Calculated properties

reaction Mo(N(CH3)2)(NH)* → Mo(N(CH3)2)* + NH* on Mo/N-terminated β-Mo2N(001) by harmonic transition-state theory on RPBE//rev-vdW-DF2 -> base-10 logarithm of the forward reaction rate constant in s⁻¹ at 200 °C -3.9, base-10 logarithm of the forward reaction rate constant in s⁻¹ at 300 °C -1.0, base-10 logarithm of the forward reaction rate constant in s⁻¹ at 400 °C 1.1, 300 °C reverse rate constant per site at unit coverages, log10(k/s⁻¹) 6.2
N_O in W(001)/o-Hf0.5Zr0.5O2/W(001), 1.8 Å from the electrode's outer plane at interface 2, at a site bonded to 1 W + 2 Zr, 7.5×10¹³ per cm² by r²SCAN (remark: one site in one model; not checked against measurements) -> E_form (EF = electrode Fermi level, μ referenced to molecular N2 and O2) 2.86 eV
bulk CoCl2 crystal (R-3m), etch reaction CoCl2(s) + THF(g) → CoCl2(THF)(g) by rev-vdW-DF2//r²SCAN+rVV10 (remark: only r2SCAN+rVV10 has a lab check's verdict) -> overall reaction energy, normalised to the number of atoms removed 1.00 eV
fluorinated monoclinic HfO2(-111), with 18.3 F per nm², one impact of a neutral 15 eV Ar atom, incident along the normal, on a line that passes 1.14 Å from F 1.0 Å above the top and 1.30 Å from Hf 0.5 Å below the top, slab at 0 K by r²SCAN molecular dynamics (remark: the total energy wasn't well conserved; one trajectory, not a mean) -> max. recoil KE of any O slab atom 0.89 eV, max. recoil KE of any Hf slab atom 1.04 eV, max. recoil KE of any F slab atom 3.40 eV
O-covered Ir(111) (0.25 ML, fcc sites, 2×2), F atom (bonded to Mo, and to Ir of the surface; one of 2 alike) of intact adsorbed MoF6, coverage 0.98 per nm² by r²SCAN on r²SCAN+rVV10 geometries (remark: partly dissociated, with a bond stretched by over 18%; a bond of the surface opens) -> net Bader charge of the fluorine atom in the ground state -0.63 e, Bader charge on F in the core-hole state, including the charge of the hole -0.02 e, ΔN_Bader of the adsorbate (core-hole state minus ground state, overestimates charge transfer) 0.50
low quartz (silica), F_i-C_O associate, charge +1, C1 symmetry, local vibrational mode: the 2nd highest of 2, an asymmetric Si-C-Si stretch, in a phonon gap by RPBE at r²SCAN's lattice (remark: its lab check passed, but had no case like this) -> harmonic wavenumber 947 cm^-1
CH2CCHCHCHCHCC* decomposition to CH2CCHCH* + CHCHCC* on an Si-terminated PtSi(011) slab with axes labelled so that b < a < c by harmonic transition-state theory on optB88-vdW//rev-vdW-DF2 (remark: the same calculation in rev-vdW-DF2 missed its lab check on barriers; a much lower path may exist) -> base-10 logarithm of the forward reaction rate constant in s⁻¹ at 200 °C -9.4, base-10 logarithm of the forward reaction rate constant in s⁻¹ at 300 °C -5.6, base-10 logarithm of the forward reaction rate constant in s⁻¹ at 400 °C -2.9, 300 °C reverse rate constant per site at unit coverages, log10(k/s⁻¹) -7.9
orthorhombic TiSi (titanium monosilicide) (Pnma), silicon atoms randomly occupying titanium lattice sites, 3.1 per 100 lattice sites, or 6% of the Ti sites by PBEsol -> D_calc 4.26 g cm⁻³, volume change relative to the perfect crystal with the same number of lattice sites (uncertainty at least 0.5 percentage points) 0.4 %
Cl on O's site in amorphous In-Ga-Zn oxide (In:Ga:Zn = 1:1:4), at an O site originally bonded to Ga at 1.85 Å, Ga at 1.85 Å, Zn at 1.92 Å, Fermi level at the conduction band minimum, against ½Cl2 and ½O2 by HISS (remark: a learned potential made the glass; not checked against measurements; one site in one model; includes a lasting rearrangement of the glass) -> E_form, charge state -1 3.82 eV
4H-silicon carbide (P63mc), V_Si-O_C associate, 4H polytype, charge +1, spin 3/2, on the hexagonal site of C and the quasi-cubic site of Si, about Cs symmetry, nucleus: Si with 4 C at 1.84 to 1.89 Å, 1.84 Å from the atom with the most spin, mean of 3 alike by HSE06 (remark: a state with opposed spins is lower; not HSE06's ground state) -> Voronoi spin population of the atom 0.008 electrons, integrated s spin density inside the atomic PAW sphere -0.004 electrons, atomic p spin population ρp (PAW sphere) -0.009 electrons, d-orbital spin population in the atom's PAW sphere 0.011 electrons
gaseous ZnMeCl, name: chloro(methyl)zinc by ωB97M-V//ωB97X-D3(BJ) -> Zn-centred 4s character of the orbital holding the additional electron in the structurally relaxed anion 47 %, C-centred 2p character of the orbital holding the additional electron in the structurally relaxed anion 13 %, Cl-centred 3p character of the orbital holding the additional electron in the structurally relaxed anion 7 %, C-centred 2s character of the orbital holding the additional electron in the structurally relaxed anion 5 %, proportion of the additional electron's orbital in the relaxed negative ion not described by the free atoms' occupied shells 27 %, r_rms (added-electron orbital, anion at its optimized geometry) 2.3 angstrom
amorphous phase of In-Ga-Zn-O with 1:3:2 cation stoichiometry, O atom (bonded to 1 In, 1 Ga and 1 Zn; 2.62 Å from the defect) at an O vacancy holding two H (charge 0; as two H on metals; the missing O was bonded to 2 Ga and 1 Zn; nearest metals Ga at 1.9 Å, Ga at 2.0 Å, Zn at 2.2 Å, Ga at 3.1 Å and Ga at 3.2 Å) by HSE06 on r²SCAN geometries (remark: such values missed their lab check; a learned potential made the glass) -> ¹⁷O quadrupolar coupling constant C_Q 5.08 MHz
S atom at an interstitial site inside a suspended 2H-WS2 monolayer by HSE06 (remark: the same atoms are lower as another defect; such values missed their lab check) -> (-/0) level relative to the valence band maximum 2.40 eV, (-/0) level's depth below the conduction band minimum -0.04 eV, (0/-1) transition level referenced to vacuum -3.71 eV, (2-/-) level relative to the valence band maximum 2.57 eV, (2-/-) level's depth below the conduction band minimum -0.21 eV, (-1/-2) transition level referenced to vacuum -3.54 eV
Ta(NH)Br2(ads) → Ta(NH)Br(ads) + Br(ads) on ε-TaN(10-11) (N termination) by r²SCAN+rVV10//rev-vdW-DF2 (remark: this method puts whole depositions too far uphill) -> reaction energy relative to isolated adsorbed species, without coadsorbate interactions -0.17 eV
clean Cu2O(111) surface, ordered monolayer of the amine C18H39N (R-NH2 → RNH2*, R = octadecyl), 3.23 molecules per nm², 1 per cell by BEEF-vdW on rev-vdW-DF2 geometries (remark: this kind of calculation missed its lab check; such changes were mostly too negative; a non-stoichiometric surface may be more stable; includes a rearrangement of the surface) -> vacuum level shift ΔE_vac on coating, excluding band bending -2.41 eV
gas-phase ion-pair formation e⁻ + ZnCpEt → ZnCp⁻ + C2H5⁺ + e⁻ by r²SCAN-D4//ωB97X-D3(BJ) (remark: not checked against measurements) -> Eth (thermochemical, 0 K) 9.15 eV
gas-phase reaction [ZnMe(OEt)]2 → 2 ZnMe(OEt) by ωB97M(2)//PBE0-D3(BJ) (remark: not checked against measurements) -> heat of dissociation at 298 K 156.4 kJ/mol
ZB Al0.83Sc0.17N containing 4.17% lanthanum (cation basis), stress-free, one quasi-random Al38Sc8La2N48 cell by r²SCAN+rVV10 (remark: not checked against measurements) -> a lattice parameter 4.497 angstrom
sinoite (disilicon dinitride oxide), V_Si-V_N associate, in its lowest form at each charge by HSE06 (remark: the supercell may bias an open shell's anisotropy; not checked against measurements) -> change in defect formation energy at -1.5% volumetric strain under hydrostatic deformation, charge state +1, Fermi level at the VBM -232 meV, change in defect formation energy at +1.5% volumetric strain under hydrostatic deformation, charge state +1, Fermi level at the VBM 211 meV, formation enthalpy change of the defect in charge state +1 with -2% equibiaxial strain in the (001) plane, Fermi energy at the valence-band edge -97 meV, formation enthalpy change of the defect in charge state +1 with +2% equibiaxial strain in the (001) plane, Fermi energy at the valence-band edge -167 meV, ΔE^f (q = +1, EF = Ev, σ ∥ [100], ε = -1%) -12 meV, ΔE^f (q = +1, EF = Ev, σ ∥ [100], ε = +1%) -12 meV
gas-phase dissociation WCl5(OEt)⁻ → WCl5⁻ + OEt by ωB97M-V//ωB97X-D3(BJ) (remark: not checked against measurements; far from the other functionals; a structure keeps a stray imaginary mode) -> D(0 K) 3.00 eV
otherwise hydrogen-terminated Ge(110) surface, band of the antisymmetric Si-H stretch of SiH3 bonded to Ge (one mode per cell) at the reacting site before the step SiH3* → SiH* + H2(g) (at two bonded surface atoms (Ge-SiH3 and Ge-H)), 1.4 nm² cell by PBEsol -> mean length of the bonds involved in the stretch 1.501 angstrom
O-substituted N site in an a-HfO2 layer stack contacted by TaN(001) electrodes, 4.5 Å inside the electrode from interface 1, at a site bonded to 6 Ta, 8.0×10¹³ per cm² by HSE06 (remark: one site in one model) -> net Bader charge of the O atom -1.47 e
gaseous LaHEt2⁻, doublet, anion of: diethylhydridolanthanum by ωB97X-D3(BJ) -> zero-point energy 3.483 eV
zinc- and silicon-codoped wurtzite Al0.67Sc0.33N, with 8.33% and 8.33% of cation sites occupied, respectively, stress-free, one quasi-random Al24Sc16Si4Zn4N48 cell by r²SCAN -> static dielectric constant perpendicular to c at fixed strain 9.93, εzz (static, z ∥ c) at constant strain 13.75
electron-impact fragmentation of COF2 gas into the cation FCO⁺ and the atomic anion F⁻ by r²SCAN-D4//ωB97X-D3(BJ) (remark: not checked against measurements) -> Eth (thermochemical, 0 K) 11.36 eV
cleavage of iodine from surface-bound SiI3OCH(CH3)2, with SiI2OCH(CH3)2 and I both staying adsorbed, on C54-TiSi2(111) terminated by silicon by optB88-vdW//rev-vdW-DF2 (remark: not checked against measurements) -> reaction energy relative to isolated adsorbed species, without coadsorbate interactions -1.18 eV
low-density amorphous structure of InGaZnO4 at 4.75 grams per cubic centimetre, Ga atom (neighbours O at 1.87, 1.90 and 1.92 Å; nearest metal Ga at 2.81 Å; 1.77 Å from the defect) with the most spin in its sphere at an O vacancy (charge +1; the missing O was bonded to 1 Ga and 2 Zn; nearest metals Ga at 1.8 Å, Zn at 2.6 Å, Zn at 2.8 Å, In at 3.0 Å and Ga at 3.7 Å) by HSE06 on r²SCAN geometries (remark: not checked against measurements; a learned potential made the glass; this method's Ga and In couplings were 30 to 70% too small in two measured radicals; the isotropic part lacks core polarization; this form is never the stable one in HSE06) -> isotropic hyperfine parameter for ⁶⁹Ga 3039 MHz, principal value of A(⁶⁹Ga) with the smallest magnitude 2962 MHz, ⁶⁹Ga hyperfine coupling Ayy (intermediate-magnitude principal value) 2964 MHz, largest-magnitude principal value of the ⁶⁹Ga hyperfine tensor 3189 MHz
conversion of HCl and SiF(NHSiH3)3 to SiFCl(NHSiH3)2 and SiH3(NH2) in an aqueous medium, undissociated molecules at 1 mol/L in pure water, no explicit solvent by ωB97M-V/SMD//B3LYP-D4 (remark: checked against only a few measurements) -> Gibbs free energy of reaction at 25 °C -22.7 kJ/mol, electronic energy difference ΔEel (products minus reactants) -19.7 kJ/mol
gas-phase reaction Al(iPr-amd)Cl2 → Al(CH3)Cl2 + CH3CH(CH3)NCNCH(CH3)CH3, iPr-amd: N,N'-diisopropylacetamidinate by optB88-vdW//PBE0-D3(BJ) (remark: the same calculation in ωB97M-V missed its lab check on main-group barriers; the saddle lies below the separated products; a bond opens before this saddle, over an unknown barrier) -> one-step enthalpy of activation, 298 K 226.2 kJ/mol
Si-Br bond cleavage in Si(SiH3)3-Br (cluster model of halogen-etched Si) by aqueous OH⁻, 3 further explicit waters, etchant at 1 mol/L, direct path with no adduct by ωB97M-V/C-PCM//B3LYP-D4 (remark: this method missed its lab check; the change with temperature is unreliable; rough, as its top isn't a saddle) -> base-10 logarithm of the per-bond Eyring rate in s⁻¹ at 80 °C and an etchant concentration of 1 mol L⁻¹ 5.3
the reaction CCHCHCHO* + O* → CCHCCHO* + OH* on Mo(321) by harmonic transition-state theory on optB88-vdW//rev-vdW-DF2 (remark: the same calculation in rev-vdW-DF2 missed its lab check on barriers) -> log10 of the forward rate coefficient in s⁻¹ per surface site at 200 °C, for unit coverages of the reactants -4.1, log10 of the forward rate coefficient in s⁻¹ per surface site at 300 °C, for unit coverages of the reactants -1.1, log10 of the forward rate coefficient in s⁻¹ per surface site at 400 °C, for unit coverages of the reactants 1.0, 300 °C reverse rate constant per site at unit coverages, log10(k/s⁻¹) 1.1
amorphous Si3N4 with 4.3 NH2 and 4.3 NH per nm², reaction N-H* + MoCl5 → N-MoCl4* + HCl, 1.16 nm² cell by optB88-vdW//r²SCAN+rVV10 (remark: r2SCAN+rVV10 missed its lab check on barriers; includes a surface proton's move; its edge-sharing tetrahedra may be unusually reactive; one patch of a glass that a learned potential made; the slab has a lower form) -> energy barrier with respect to the adsorbed state 1.45 eV